According to transition-state theory on rev-vdW-DF2//r2SCAN+rVV10, the reaction O-H* + SiMe3(NMe2) → O-SiMe3* + HNMe2 (SiMe3(NMe2) = (dimethylamino)trimethylsilane) on OH-terminated disordered RuO2 layer on Ru(0001) at 3.8 OH/nm², modelling native ruthenium oxide (1.57 nm² cell, gas at 10 Pa) (remark: this method missed its lab check on sticking probabilities; a structure isn't fully relaxed; includes a change of the surface's moments; includes a rearrangement of the surface; its electronic state is in doubt; one patch of a glass that a learned potential made; other bonds change too; with estimated vibrations) has a log10 of the net rate per site in s⁻¹, ignoring competing reactions (150 °C) of 2.5, a log10 of the net rate per site in s⁻¹, ignoring competing reactions (250 °C) of 1.9, a log10 of the net rate per site in s⁻¹, ignoring competing reactions (350 °C) of 1.5 and a log10 of the net rate per site in s⁻¹, ignoring competing reactions (450 °C) of 1.2. At the transition-state theory on optB88-vdW//r2SCAN+rVV10 level, the reaction Mo(CO)6 → MoC6O6(NH2)* (in which the surface's Si-N bond parts, with what it took from the surface in brackets) at a full inhibitor layer of butanoic acid (bound by nPrCOOH + NH2* → C4H7O2* + NH3; 4.3 per nm²) on amorphous Si3N4 with 4.3 NH2 and 4.3 NH per 100 Å² of surface (1.16 nm² cell, gas at 10 Pa) (remark: not checked against measurements; an unconfirmed saddle; its edge-sharing tetrahedra may be unusually reactive; one patch of a glass that a learned potential made; the product can fall back, so it assumes a further step that takes 1 s; the slab has a lower form; with estimated vibrations) shows a log10 of the net rate per site in s⁻¹, ignoring competing reactions (150 °C) of -22.2, a log10 of the net rate per site in s⁻¹, ignoring competing reactions (250 °C) of -19.2 and a log10 of the net rate per site in s⁻¹, ignoring competing reactions (350 °C) of -18.2. According to transition-state theory on optB88-vdW//r2SCAN+rVV10, the reaction Ru(tmm)(CO)3 → Ru(tmm)(CO)2* + CO* (Ru(tmm)(CO)3 = tricarbonyl(trimethylenemethane)ruthenium) at a full inhibitor layer of (dimethylamino)trimethylsilane (bound by SiMe3(NMe2) → SiC5H14N* + ½ H2; 1.9 per nm²) on pristine Ru(0001) (1.57 nm² cell, gas at 10 Pa) (remark: not checked against measurements; from a constrained structure, not a true saddle; the inhibitors move aside, over an unknown barrier; the top may be a constrained point on the way into the layer; with estimated vibrations) has a log10 of the net rate per site in s⁻¹, ignoring competing reactions (150 °C) of -10.0, a log10 of the net rate per site in s⁻¹, ignoring competing reactions (250 °C) of -8.4 and a log10 of the net rate per site in s⁻¹, ignoring competing reactions (350 °C) of -7.3. At the transition-state theory on r2SCAN+rVV10 level, the reaction Ru(tmm)(CO)3 → Ru(tmm)(CO)2* + CO (Ru(tmm)(CO)3 = tricarbonyl(trimethylenemethane)ruthenium) at a full inhibitor layer of butyltrihydroxysilane (bound by Si(nBu)(OH)3 → SiC4H11O3* + H*; 2.8 per nm²) on SiOCH, modeled as methylated amorphous SiO2 with 2.8 Si-CH3 and 1.4 OH per nm² (1.45 nm² cell, gas at 10 Pa) (remark: not checked against measurements; a surface atom is drawn up, over an unknown barrier; an unconfirmed saddle; one patch of a glass that a learned potential made; the slab may have a lower form; with estimated vibrations) shows a log10 of the net rate per site in s⁻¹, ignoring competing reactions (150 °C) of -19.6, a log10 of the net rate per site in s⁻¹, ignoring competing reactions (250 °C) of -16.0 and a log10 of the net rate per site in s⁻¹, ignoring competing reactions (350 °C) of -13.5. At the transition-state theory on ωB97M-V//r2SCAN+rVV10 level, the reaction [C4H9O3P]H* + Hf(NMe2)4 → [C4H9O3P]Hf(NMe2)3* + HNMe2 (Hf(NMe2)4 = tetrakis(dimethylamido)hafnium) at a full inhibitor layer of butylphosphonic acid (bound by BuPO3H2 + OH* → PC4H10O3* + H2O; 5.4 per nm²), less one molecule per cell, on amorphous Al2O3 with 7.2×10¹⁴ OH/cm² (1.11 nm² cell, gas at 10 Pa) (remark: not checked against measurements; an upper limit; one patch of a glass that a learned potential made; the reference layer relaxed to a lower form; the slab has a lower form; with estimated vibrations) shows a log10 of the net rate per site in s⁻¹, ignoring competing reactions (150 °C) of 4.1, a log10 of the net rate per site in s⁻¹, ignoring competing reactions (250 °C) of 4.1 and a log10 of the net rate per site in s⁻¹, ignoring competing reactions (350 °C) of 4.0. At the transition-state theory on rev-vdW-DF2//r2SCAN+rVV10 level, the reaction [C4H9S]* + Hf(MeCp)2Me(OMe) → Me* + [C4H9S]Hf(MeCp)2(OMe) (Hf(MeCp)2Me(OMe) = methoxo(methyl)bis(methylcyclopentadienyl)hafnium) at a full inhibitor layer of butanethiol (bound by BuSH + OH* → C4H9S* + H2O; 3.3 per nm²) on amorphous HfO2 with 6.7 OH per nm² (1.19 nm² cell, gas at 10 Pa) (remark: not checked against measurements; one patch of a glass that a learned potential made; with estimated vibrations) shows a log10 of the net rate per site in s⁻¹, ignoring competing reactions (150 °C) of -15.3, a log10 of the net rate per site in s⁻¹, ignoring competing reactions (250 °C) of -13.2 and a log10 of the net rate per site in s⁻¹, ignoring competing reactions (350 °C) of -11.8. At the transition-state theory on HSE06-D3(BJ)//r2SCAN+rVV10 level, the reaction N-H* + B2H6 → N-B2H5* + H2 on amorphous Si2N2O with 1.7 NH2, 3.4 OH and 3.4 NH per nm² (1.18 nm² cell, gas at 10 Pa) (remark: r2SCAN+rVV10 missed its lab check on sticking probabilities; a lower path may exist; its edge-sharing tetrahedra may be unusually reactive; one patch of a glass that a learned potential made; other bonds change too; the slab has a lower form; with estimated vibrations) shows a log10 of the net rate per site in s⁻¹, ignoring competing reactions (150 °C) of -9.9, a log10 of the net rate per site in s⁻¹, ignoring competing reactions (250 °C) of -7.8, a log10 of the net rate per site in s⁻¹, ignoring competing reactions (350 °C) of -6.4 and a log10 of the net rate per site in s⁻¹, ignoring competing reactions (450 °C) of -5.3. According to transition-state theory on rev-vdW-DF2//r2SCAN+rVV10, the reaction O-[C6H11]* + HfCl4 → O-HfCl3* + [C6H11]Cl at a full inhibitor layer of 3-hexyne (bound by hexyne + H* → C6H11*; 2.7 per nm²) on amorphous TiO2 with 4.1×10¹⁴ OH/cm² (1.46 nm² cell, gas at 10 Pa) (remark: not checked against measurements; an unconfirmed saddle; one patch of a glass that a learned potential made; with estimated vibrations) has a log10 of the net rate per site in s⁻¹, ignoring competing reactions (150 °C) of -10.9, a log10 of the net rate per site in s⁻¹, ignoring competing reactions (250 °C) of -6.3 and a log10 of the net rate per site in s⁻¹, ignoring competing reactions (350 °C) of -4.2. At the transition-state theory on HSE06-D3(BJ)//r2SCAN+rVV10 level, the reaction Ru(EtCp)(dmpd) → C14H19Ru* + H* (by C-H scission; Ru(EtCp)(dmpd) = (2,4-dimethylpentadienyl)(ethylcyclopentadienyl)ruthenium) on Cu2O(100) with 5.6 bridging OH/nm² (model of native copper oxide) (1.43 nm² cell, gas at 10 Pa) (remark: r2SCAN+rVV10 missed its lab check on sticking probabilities; a by-product's leaving isn't counted; crowded by its periodic images; the product can fall back, so it assumes a further step that takes 1 s; with estimated vibrations) shows a log10 of the net rate per site in s⁻¹, ignoring competing reactions (150 °C) of -15.7, a log10 of the net rate per site in s⁻¹, ignoring competing reactions (250 °C) of -15.2, a log10 of the net rate per site in s⁻¹, ignoring competing reactions (350 °C) of -15.2 and a log10 of the net rate per site in s⁻¹, ignoring competing reactions (450 °C) of -15.1. At the transition-state theory on optB88-vdW//r2SCAN+rVV10 level, the reaction O-H* + MoO2Cl2 → O-MoO2Cl* + HCl at a full inhibitor layer of trimethoxy(propyl)silane (bound by Si(nPr)(OMe)3 + H* → SiC5H13O2* + CH4O; 2.3 per nm²), less one molecule per cell, on hydroxylated monoclinic ZrO2(-111) with 4.5 bridging OH nm⁻² (1.33 nm² cell, gas at 10 Pa) (remark: not checked against measurements; an unconfirmed saddle; with estimated vibrations) shows a log10 of the net rate per site in s⁻¹, ignoring competing reactions (250 °C) of 4.2, a log10 of the net rate per site in s⁻¹, ignoring competing reactions (400 °C) of 4.2 and a log10 of the net rate per site in s⁻¹, ignoring competing reactions (550 °C) of 4.1. At the transition-state theory on r2SCAN+rVV10 level, the reaction Hf(MeCp)2Me(OMe) → C14H19HfO* + H* (by C-H scission; Hf(MeCp)2Me(OMe) = methoxo(methyl)bis(methylcyclopentadienyl)hafnium) on pristine Cu(111) (1.48 nm² cell, gas at 10 Pa) (remark: this method missed its lab check on sticking probabilities; assumes that the H is carried off) shows a log10 of the net rate per site in s⁻¹, ignoring competing reactions (150 °C) of -1.6, a log10 of the net rate per site in s⁻¹, ignoring competing reactions (250 °C) of -1.9, a log10 of the net rate per site in s⁻¹, ignoring competing reactions (350 °C) of -2.1 and a log10 of the net rate per site in s⁻¹, ignoring competing reactions (450 °C) of -2.2. According to transition-state theory on rev-vdW-DF2//r2SCAN+rVV10, the reaction Mo(CO)6 → Mo(CO)5* + CO on amorphous WO3 with 4.1 OH per nm² (a model of tungsten's native oxide) (1.46 nm² cell, gas at 10 Pa) (remark: this method missed its lab check on sticking probabilities; an approximate top, which may be no true saddle; one patch of a glass that a learned potential made) has a log10 of the net rate per site in s⁻¹, ignoring competing reactions (150 °C) of -9.6, a log10 of the net rate per site in s⁻¹, ignoring competing reactions (250 °C) of -7.8, a log10 of the net rate per site in s⁻¹, ignoring competing reactions (350 °C) of -6.4 and a log10 of the net rate per site in s⁻¹, ignoring competing reactions (450 °C) of -5.5.